[DFT-HSE06] Cu2Ga2HfZr [P-6m2], P-6m2 ordering, 25% unlike pairs (remark: doubtful: it includes the strain energy of another functional's geometry): E_rel (reference: P-6m2 ordering, 50% unlike pairs) = -13.27 meV per atom